Computed values

crystal & space group & case & theory & remark & result & experiment \\
\hline
Al$_{2}$InScN$_{4}$ & P4/mmm & - & DFT-r2SCAN & doubtful & hole eff. mass (directional harmonic avg.) 0.489 m_e & - \\
gamma-GaSe & - & ε$_{biax}$ = -1% in the (0001) plane & optB88-vdW & - & hole eff. mass (directional harmonic avg.) 0.206 m_e; energy relative to the unstrained structure 1.416 meV atom⁻¹; mean in-plane normal stress in the tension-positive convention -0.899 GPa & GaSe (phase not stated): hole mass 0.5 m_e (density-of-states, approximate value, p-type, Hall constant) \\
NaHSn$_{2}$O$_{5}$ & Cm & same cell size and shape as NaHZr$_{2}$O$_{5}$ & DFT-PBE & doubtful: the gap is so narrow that the bands may be inverted & hole eff. mass (directional harmonic avg.) 0.628 m_e & - \\
HgZn3S4 & P3m1 & - & DFT-PBEsol & - & hole eff. mass (directional harmonic avg.) 0.470 m_e & - \\
CPH6F & - & sheet & DFT-PBEsol & - & hole eff. mass (directional harmonic avg.) 3.073 m_e & - \\
Ge$_{2}$BiSb$_{3}$Te$_{8}$ & Pm & ε$_{biax}$ = -1% in the (001) plane & rev-vdW-DF2 & doubtful: the gap is so narrow that the bands may be inverted & hole eff. mass (directional harmonic avg.) 0.412 m_e & - \\
MgCd$_{4}$Te$_{5}$ & R3m & - & DFT-PBEsol & - & hole eff. mass (directional harmonic avg.) 0.191 m_e & - \\
WTe$_{2}$ & - & two-dimensional (2D) nanosheet, uniaxially strained by +1.5% along a shortest lattice vector & SCAN & - & hole eff. mass (directional harmonic avg.) 0.358 m_e; energy relative to the unstrained structure 1.898 meV atom⁻¹; uniaxial membrane stress (negative in compression) 1.323 N/m & - \\
Hf$_{2}$SrCaO$_{6}$ & Pmm2 & - & DFT-PBEsol & doubtful & hole eff. mass (directional harmonic avg.) 1.716 m_e & - \\
Li5PS4Cl2 & Amm2 & +0.5% biaxial strain in the (001) plane & DFT-PBE & - & hole eff. mass (directional harmonic avg.) 1.526 m_e; energy relative to the unstrained structure 0.184 meV atom⁻¹; mean in-plane normal stress in the tension-positive convention 0.320 GPa & - \\
YSi$_{2}$VO$_{8}$ & I$\bar{4}$m2 & - & DFT-PBE & doubtful & hole eff. mass (directional harmonic avg.) 2.511 m_e & - \\
realgar (AsS) & P21/c & +1.8% shear strain between [010] and [001] & DFT (LDA) & - & hole eff. mass (directional harmonic avg.) 1.163 m_e & - \\
NbTaLi$_{2}$O$_{6}$ & R3 & under uniaxial strain of +1.5% in the [1$\bar{1}$00] direction & DFT-PBEsol & - & hole eff. mass (directional harmonic avg.) 2.056 m_e; energy relative to the unstrained structure 1.146 meV atom⁻¹; uniaxial stress σ (positive in tension) 2.722 GPa & - \\
WMoO6 & Amm2 & -1.5% uniaxial strain along [010] & DFT-PBE & doubtful & hole eff. mass (directional harmonic avg.) 1.639 m_e & - \\
Zn$_{3}$Cd$_{3}$Mg$_{2}$O$_{8}$ & P3m1 & under uniaxial strain of -1.2% in the [0001] direction & DFT (LDA) & - & hole eff. mass (directional harmonic avg.) 0.700 m_e; energy relative to the unstrained structure 0.586 meV atom⁻¹; uniaxial stress σ (positive in tension) -1.174 GPa & - \\
AlGa$_{2}$BN$_{4}$ & P3m1 & - & DFT-r2SCAN & - & hole eff. mass (directional harmonic avg.) 0.623 m_e & - \\
TiZrO$_{4}$ & P2$_{1}$/m & at 9 GPa & DFT-PBEsol & doubtful & hole eff. mass (directional harmonic avg.) 1.165 m_e & - \\
La2YLuO6 & P3m1 & +1% uniaxial strain along [0001] & AM05 & - & hole eff. mass (directional harmonic avg.) 1.108 m_e & - \\
Ca$_{4}$PBiO & I4mm & - & DFT-PBE & - & hole eff. mass (directional harmonic avg.) 0.292 m_e; G$_{H}$ 34.13 GPa; polycrystalline Young's modulus (Hill) 82.89 GPa; elastic modulus C$_{11}$ 99.91 GPa; elastic modulus C$_{12}$ 29.14 GPa & - \\
Zn$_{6}$SSe$_{5}$ & R3 & - & DFT-PBEsol & - & hole eff. mass (directional harmonic avg.) 0.290 m_e; G$_{H}$ 29.03 GPa; polycrystalline Young's modulus (Hill) 76.06 GPa; elastic modulus C$_{11}$ 107.7 GPa; elastic modulus C$_{12}$ 50.94 GPa & - \\
Mg2CdZnO4 & Pm & +1.12% shear strain between [001] and [010] & DFT-PBEsol & doubtful & hole eff. mass (directional harmonic avg.) 0.736 m_e & - \\
V$_{2}$NiO$_{6}$ & - & two-dimensional (2D) nanosheet, in-plane ε$_{xx}$ = ε$_{yy}$ = +1.5% & PBEsol+U & doubtful & hole eff. mass (directional harmonic avg.) 2.532 m_e & - \\
YScN$_{2}$ & P4/mmm & - & DFT-r2SCAN & - & hole eff. mass (directional harmonic avg.) 0.364 m_e; G$_{H}$ 142.4 GPa; polycrystalline Young's modulus (Hill) 340.2 GPa; elastic modulus C$_{11}$ 376.4 GPa; elastic modulus C$_{12}$ 83.71 GPa & - \\
In$_{3}$ScAl$_{2}$N$_{6}$ & C2 & - & DFT-PBEsol & - & hole eff. mass (directional harmonic avg.) 0.585 m_e & - \\
ZnN2O6 & Pa-3 & -1.5% biaxial strain in the (110) plane & DFT-PBEsol & - & hole eff. mass (directional harmonic avg.) 3.284 m_e; energy relative to the unstrained structure 1.549 meV atom⁻¹; mean in-plane normal stress in the tension-positive convention -1.028 GPa & - \\
orthorhombic ZnSiN$_{2}$ & Pna2$_{1}$ & under uniaxial strain of -3% in the [001] direction & GLLB-SC & - & hole eff. mass (directional harmonic avg.) 1.298 m_e & - \\
SrPbZr2O6 & Pmm2 & on the lattice of CaPbZr2O6 & r2SCAN+rVV10 & doubtful & hole eff. mass (directional harmonic avg.) 2.488 m_e & - \\
Suzuki phase MgLi$_{6}$F$_{8}$ & - & ε$_{biax}$ = -2% in the (110) plane & DFT-PBEsol & doubtful & hole eff. mass (directional harmonic avg.) 2.502 m_e & - \\
In$_{4}$TeSe$_{2}$S & Cm & - & DFT-r2SCAN & - & hole eff. mass (directional harmonic avg.) 0.336 m_e & - \\
Ti$_{2}$SrBaO$_{6}$ & P4/mmm & [110]–[001] shear strain: +4.5% & DFT-PBEsol & - & hole eff. mass (directional harmonic avg.) 1.167 m_e; energy relative to the unstrained structure 8.461 meV atom⁻¹; stress in shear 5.069 GPa & - \\
GeBi$_{2}$Sb$_{2}$Te$_{7}$ & P$\bar{3}$m1 & - & DFT (LDA) & doubtful: the gap is so narrow that the bands may be inverted & hole eff. mass (directional harmonic avg.) 0.043 m_e & - \\
Cs2PdI6 & I4/mmm & +1% biaxial strain in the (001) plane & DFT-PBEsol & doubtful: the gap is so narrow that the bands may be inverted & hole eff. mass (directional harmonic avg.) 1.022 m_e & - \\